Simulation summary

compound & system & method & remark & E_T,vert(0→-1) − E_V(Si0.75Ge0.25) [eV] & E_T,vert(-1→0) − E_V(Si0.75Ge0.25) [eV] & configuration-coordinate difference ΔQ between the 0 and -1 charge states [amu^½ Å] \\
\hline
Ge vacancy near the interface of pseudomorphic Si0.75Ge0.25 on Si(001) & 0.7 Å from interface 1 on the Si0.75Ge0.25 side, site with 4 Si neighbors & hybrid DFT (HSE06) & one site in one model; the defect moves or rebonds away from this site; a nearby site is lower; a lower state of another sort isn't counted; this method missed its lab check; includes rebonding & 0.72 & 0.37 & 11.3 \\